DFT results

Formula & Symmetry & System & Functional & Remark & Strain normal to the (0001) plane [%] \\
\hline
GaIn$_2$P$_3$ & #156 & +1.5% biaxial strain in the (0001) plane & PBEsol & - & -0.820 \\
Cu$_3$Ni & #166 & -1% biaxial strain in the (0001) plane & PBEsol & - & 0.711 \\
Fe5Si3 & P63/mcm & -1.2% biaxial strain in the (0001) plane & PBEsol & - & 0.704 \\
HfO$_6$SnZn$_2$ & #146 & +1% biaxial strain in the (0001) plane & PBEsol & doubtful & -0.948 \\